Calculated properties

NV⁻ in strained 3C-SiC with ε = (−0.9, +1.7, 0)% by VASP (HSE06) → zero-field splitting D 1857 MHz, rhombic splitting E 43.0 MHz
Sr₃SiO₅ [I4/mcm] by a learned potential, harmonic, on a structure that the potential relaxed and DFT didn't → lowest optical phonon at Γ (negative if imaginary) by a learned potential 70 cm⁻¹, highest phonon at Γ without the LO shift by a learned potential 955 cm⁻¹, lowest phonon among the waves that double the cell (negative if imaginary) by a learned potential -82 cm⁻¹, most imaginary phonon (negative, or 0 if there is none) by a learned potential -82 cm⁻¹, top of the phonon spectrum by a learned potential 1030 cm⁻¹
BiPd₄ [I4/m] by DFT-r2SCAN → formation energy -0.21 eV per atom
V Σ5(310) with B and Be by our DFT code (PBE) → boundary energy -0.957 J/m², segregation energy -1.86 eV per solute, embrittling potency -0.967 eV per solute
gallium-doped 4H-SiC with a doping concentration of 10^17.4 cm⁻³, grown at 1600 °C and anion share 1 by VASP (PBEsol with hybrid band edges) → log10 of the holes per cm³ 14.67, log10 of the compensating charge per cm³ 12.61, supersaturation -0.589 eV
MgMo2S7 [P-421m] by r2SCAN+rVV10 → density 2.56 g/cm³, energy above competing phases 393 meV/atom, cohesive energy 4.08 eV/atom
Al₂Ba₃Si₂H₄ (0001) [R3̄m] by r2SCAN+rVV10 → ionization potential 3.42 eV
YLi₃I₆ [C2/m] by r2SCAN+rVV10 → net magnetic moment 0.00 μB per atom
zinc-doped GaP with a dopant concentration of 10^18.75 cm⁻³, annealed at 475 °C after growth at 1000 °C, an anion share of 0.75 and a hydrogen partial pressure of 10^−1 bar by VASP (PBEsol with hybrid band edges) → log10 of the holes per cm³ 18.58, acceptor level 0.0451 eV, log10 of the compensating charge per cm³ 17.87, supersaturation -0.331 eV
InPt₂Pa [Fm3̄m] by DFT-r2SCAN → density 15.24 g/cm³, energy above competing phases 86 meV/atom, cohesive energy 5.89 eV/atom, states at Fermi level 0.95 per eV per atom
Ga₂Ni₂Si [P3̄m1] by DFT-r2SCAN → volume 13.0 Å³ per atom
IrLaSi₂ (001) [Cmcm] by DFT-r2SCAN → work function 3.76 eV
SrCa4O5 [C2/m] by DFT-r2SCAN → formation energy -3.15 eV per atom
GaScO₂ [R3m] by HSE06+D3 → net magnetic moment 0.00 μB per atom
AlY₂Si₂ (010) [Immm] by DFT-r2SCAN → surface energy 1.19 J/m²
UFe8Al4 [I4/mmm] by DFT-r2SCAN → density 7.29 g/cm³, energy above competing phases 81 meV/atom, cohesive energy 4.53 eV/atom, states at Fermi level 0.58 per eV per atom